Calculated properties

Q: What does rev-vdW-DF2 give for the band of the bend of OH bonded to B (mixed with the Si-O stretch of O bonded to B and Si; B-O stretch of O bonded to B and Si; the highest in wavenumber of 3 such; one mode per cell) at the reacting site before the step B-O-H* + Hf(NMe2)4 → B-O-Hf(NMe2)3* + HNMe2 (earlier: BCl3 binds at O-H and loses Cl as HCl, then H2O replaces the grafted group's Cl with OH, releasing HCl (twice)) on α-cristobalite SiO2(101) with 4.9 single silanols per nm² (1.6 nm² cell) (remark: not checked against measurements)?
A: The IR intensity per cell from the dynamic dipole normal to the surface is 61 km/mol.